the reaction Me-amd* + CH3OH* → HMe-amd* + CH3O* on Ru(10-11), HMe-amd: N,N'-dimethylacetamidine, Me-amd: N,N'-dimethylacetamidinate by harmonic transition-state theory on RPBE//rev-vdW-DF2 => log10 of the forward rate constant in s⁻¹ at 200 °C, per site at unit coverages 7.0, log10 of the forward rate constant in s⁻¹ at 300 °C, per site at unit coverages 7.9, log10 of the forward rate constant in s⁻¹ at 400 °C, per site at unit coverages 8.4, base-10 logarithm of the per-site reverse rate constant in s⁻¹ at 300 °C and unit coverages 6.3
CH$_3$CH$_2$C(O)CHCHCCH* → CH$_3$CHC(O)CHCHCCH* + H* on Mo(110) by harmonic transition-state theory on r2SCAN+rVV10//rev-vdW-DF2 (remark: the same calculation in rev-vdW-DF2 missed its lab check on barriers) => log₁₀ of the forward rate constant k$_f$ (s⁻¹) at 200 °C 8.6, log₁₀ of the forward rate constant k$_f$ (s⁻¹) at 300 °C 9.3, log₁₀ of the forward rate constant k$_f$ (s⁻¹) at 400 °C 9.8, base-10 logarithm of the per-site reverse rate constant in s⁻¹ at 300 °C and unit coverages 4.2, log10 of the reactive sticking coefficient at 300 °C 0.0